Computed values

An O atom (bonded to 3 In and 1 Zn at 2.12 to 2.20 Å) in amorphous 5:1:6 indium-gallium-zinc oxide (quenched structure 5, no defects) was studied in HSE06 on r2SCAN geometries (remark: such values missed their lab check; a learned potential made the glass), where its C_Q(¹⁷O) equals 4.30 MHz.
Within HSE06 hybrid DFT, a nearest-neighbor H<sub>i</sub>–Al<sub>Ti</sub> pair in rutile TiO<sub>2</sub> [P4<sub>2</sub>/mnm, #136] (charge +1, spin 1/2, about C1 symmetry, nucleus: Ti with 6 O at 1.83 to 2.16 Å, 2.14 Å from the atom with the most spin) is found to have an isotropic hyperfine parameter a for ⁴⁷Ti of 3.09 MHz, a ⁴⁷Ti anisotropic hyperfine coupling b (A∥ = a + 2b) of -0.20 MHz, a C<sub>Q</sub>(⁴⁷Ti) of 19.3 MHz, an asymmetry parameter of the electric-field-gradient (EFG) tensor of 0.59, an atomic spin population (Voronoi partitioning) of -0.017 electrons and a PAW-sphere s spin population of the atom of -0.001 electrons.